Calculated properties

r2SCAN+rVV10 gives the etch step (*Ge)2(*GeCl)SiCl + Cl2(g) → (*Ge)2SiCl2 + *GeCl2 (Cl2 breaking the Si-Ge dimer bond; Ge in place of three of the site's Si neighbours) on Si(100)-(2×1), with one Cl on each dimer atom (1.18 nm² cell) (remark: not checked against measurements) an E_ads of the reactant prior to reaction (more negative = stronger binding) of -0.18 eV, a ΔE_rxn (separated reactants → product) of -1.40 eV and an E_rxn at the lowest-energy site found, separated reactants → product of -1.47 eV.